amorphous SiO2 with 4.1 OH per nm², bis(cyclopentadienyl)cobalt adsorbed on a full inhibitor layer of (dimethylamino)trimethylsilane (bound by SiMe3(NMe2) + H* → SiC3H9* + C2H7N; 2.8 per nm²), 1.45 nm² cell / rev-vdW-DF2//r2SCAN+rVV10 (remark: not checked against measurements; one patch of a glass that a learned potential made; the slab has a lower form) / molecular adsorption energy (negative if bound): -0.45 eV